Simulation summary

| formula | symmetry | system | theory | remark | result | observed |
|---|---|---|---|---|---|---|
| BaAg₂S₂ | #164 | - | r²SCAN+SOC | - | Seebeck coefficient Sa of the undoped material at 900 K -485 μV/K; undoped thermopower at 900 K with ∇T along c -500 μV/K | - |
| Ba₃Fe₂O₆ | #139 | 300 K | r²SCAN+U | - | third-order force as a percentage of the second-order force for classical thermal displacements 17; 100 × τ_4ph⁻¹/τ_total⁻¹ for heat-carrying modes 5; Wigner coherence term as a percentage of total κL 8 | - |
| Li₁₀B₁₄O₂₅Cl₂ | #196 | - | r²SCAN | - | maximum Pockels coefficient r_max 0.45 pm/V; maximum n³r 1.97 pm/V; maximum electro-optic figure of merit n³r/ε (ε along the field) 0.24 pm/V; refractive index 1.641 | - |
| Sn2TeSe6 | C2/m | - | r²SCAN+rVV10 | without LO-TO splitting | highest phonon wavenumber at q = 0 (without LO–TO splitting) 246 cm⁻¹ | - |
| MgCd₂O₃ | #9 | conduction electrons | HSE06+SOC | - | S at carrier concentration 1e+18 cm⁻³ and T = 900 K -469 μV/K; S at carrier concentration 1e+19 cm⁻³ and T = 900 K -275 μV/K; S at carrier concentration 1e+20 cm⁻³ and T = 900 K -109 μV/K | - |
| AgMg₂InS₄ | #8 | - | r²SCAN | - | position of the strongest Raman peak 332 cm⁻¹; percent of the area under the Raman spectrum due to the strongest band 19; Raman scattering efficiency of the most intense mode 670 ×10⁻⁹ per cm per sr; total Raman scattering efficiency S 3500 ×10⁻⁹ per cm per sr; average high-frequency dielectric constant ε∞ 4.96 | - |
| ilmenite cadmium metastannate | - | conduction electrons | HSE06+SOC | - | S at carrier concentration 1e+18 cm⁻³ and T = 600 K -392 μV/K; S at carrier concentration 1e+19 cm⁻³ and T = 600 K -203 μV/K; S at carrier concentration 1e+20 cm⁻³ and T = 600 K -65 μV/K | - |
| BaIn₂O₄ | #14 | conduction electrons | HSE | - | peak τ-scaled power factor σS²/τ at 300 K 2.2 ×10¹⁰ W/(m K² s); peak τ-scaled power factor σS²/τ at 600 K 6.1 ×10¹⁰ W/(m K² s); peak τ-scaled power factor σS²/τ at 900 K 11 ×10¹⁰ W/(m K² s) | - |
| CrB-type scandium monosilicide | #63 | - | r²SCAN | - | mean coefficient of linear thermal expansion at 100 K 4.0 10⁻⁶/K; mean coefficient of linear thermal expansion at 200 K 8.0 10⁻⁶/K; mean coefficient of linear thermal expansion at 300 K 9.3 10⁻⁶/K; mean coefficient of linear thermal expansion at 400 K 9.9 10⁻⁶/K; mean coefficient of linear thermal expansion at 500 K 10.2 10⁻⁶/K; mean coefficient of linear thermal expansion at 700 K 10.5 10⁻⁶/K | linear thermal expansion coefficient = 9.4 10⁻⁶/K (293 to 853 K) |
| Ba₂FeAs₂O₆ | #12 | 300 K | r²SCAN+U | - | upper cut-off frequency enclosing 50% of the integrated spectral thermal conductivity κ(ω) 38 cm⁻¹; upper cut-off frequency enclosing 90% of the integrated spectral thermal conductivity κ(ω) 145 cm⁻¹ | - |
| MgZnSi₂As₄ | #82 | conduction electrons | r²SCAN+SOC | - | maximum power factor per unit relaxation time (PF/τ) for Seebeck magnitudes ≥ 100 μV/K at 300 K 13 ×10¹⁰ W/(m K² s) | - |
| CdIn₄As₄Se | #160 | - | r²SCAN+rVV10 | - | average phonon frequency ⟨ω⟩ 142 cm⁻¹; θD (from mean phonon frequency) 272 K; largest phonon band gap 10 cm⁻¹; vibrational zero-point energy 26.3 meV atom⁻¹; constant-volume specific heat capacity at 298 K 0.250 J/g·K | - |
| PdB₂O₄ | #122 | - | r²SCAN+SOC | The undoped crystal's own electrons and holes change the coefficient by 10 μV/K or more up to 10¹⁹ per cm³ at 900 K, and the second set's often at heavier doping and lower temperature too. Those values hang on the gap, and on giving electrons and holes the same relaxation time. r2SCAN usually makes a gap too narrow. HSE06 gives these bands a gap of 2.92 eV | S_undoped(600 K) with DOS scattering -982 μV/K; S_undoped(900 K) with DOS scattering -665 μV/K | - |
| CrZr₆I₁₂ | #148 | - | r²SCAN and r²SCAN+rVV10 | - | highest polar longitudinal optical phonon frequency 388 cm⁻¹ | - |
| Mn₂CoSn | #44 | 300 K | r²SCAN | - | heat-carrier mean free path (median) 10 nm; median vg of heat-carrying phonons 2.8 km s⁻¹; τ_median of heat-conducting phonons 3.5 ps | - |
| Cu₃AsS₄ | #31 | - | r²SCAN+SOC | The undoped crystal's own electrons and holes change the coefficient by 10 μV/K or more up to 10¹⁸ per cm³ at 300 K, up to 10²⁰ at 600 K and up to 10²⁰ at 900 K, and the second set's often at heavier doping and lower temperature too. Those values, of which some even have their sign reversed, hang on the gap, and on giving electrons and holes the same relaxation time. r2SCAN usually makes a gap too narrow. HSE06 gives these bands a gap of 0.94 eV | ratio of a-axis electrical conductivity to relaxation time at 300 K without doping 0.063 ×10¹⁸ per Ω m s; ratio of a-axis electrical conductivity to relaxation time at 600 K without doping 0.94 ×10¹⁸ per Ω m s; ratio of a-axis electrical conductivity to relaxation time at 900 K without doping 3.6 ×10¹⁸ per Ω m s; ratio of b-axis electrical conductivity to relaxation time at 300 K without doping 0.051 ×10¹⁸ per Ω m s; ratio of b-axis electrical conductivity to relaxation time at 600 K without doping 0.55 ×10¹⁸ per Ω m s; ratio of b-axis electrical conductivity to relaxation time at 900 K without doping 1.7 ×10¹⁸ per Ω m s | - |
| γ-Y2Si2O7 | P21/c | - | r²SCAN | - | constant-volume specific heat capacity at 298 K 0.541 J/g·K | - |
| ZnCoTeO₆ | #163 | - | r²SCAN+U | - | r.m.s. amplitude of thermal vibration of Zn along the c-axis at T = 298 K 0.082 Å; root mean square atomic displacement (Zn, ⊥ c, 298 K) 0.083 Å; r.m.s. amplitude of thermal vibration of Co along the c-axis at T = 298 K 0.064 Å; root mean square atomic displacement (Co, ⊥ c, 298 K) 0.056 Å; r.m.s. amplitude of thermal vibration of Te along the c-axis at T = 298 K 0.064 Å; root mean square atomic displacement (Te, ⊥ c, 298 K) 0.054 Å | - |
| GeSi₂As₃ | #12 | 600 K | r²SCAN+rVV10 | - | frequency at 50% cumulative lattice thermal conductivity for 100 nm grains 72 cm⁻¹; frequency at 90% cumulative lattice thermal conductivity for 100 nm grains 131 cm⁻¹ | - |
| Y₃Ga₅TiO₁₄ | #150 | conduction electrons | r²SCAN+SOC | - | peak τ-scaled power factor σS²/τ at 300 K 11 ×10¹⁰ W/(m K² s); peak τ-scaled power factor σS²/τ at 600 K 14 ×10¹⁰ W/(m K² s); peak τ-scaled power factor σS²/τ at 900 K 14 ×10¹⁰ W/(m K² s) | - |
| lead(II) orthovanadate | #166 | - | r²SCAN | has imaginary modes; without LO-TO splitting | highest phonon wavenumber at q = 0 (without LO–TO splitting) 875 cm⁻¹ | - |
| Hg₂CdTeSe₂ | #36 | p-type carriers | HSE06+SOC | - | S at carrier concentration 1e+18 cm⁻³ and T = 600 K 16 μV/K; S at carrier concentration 1e+19 cm⁻³ and T = 600 K 358 μV/K; S at carrier concentration 1e+20 cm⁻³ and T = 600 K 189 μV/K; S at carrier concentration 1e+21 cm⁻³ and T = 600 K 63 μV/K | - |
| Cs2Mo3O10 | C2/c | - | r²SCAN | - | NN Mo–O separation 1.71 Å; NN Cs–O separation 3.10 Å | - |
| MnCr₂Se₂S₂ | #216 | - | r²SCAN and HSE06 | signs depend on the cell's orientation | piezoelectric coefficient d14 0.4 pC/N | - |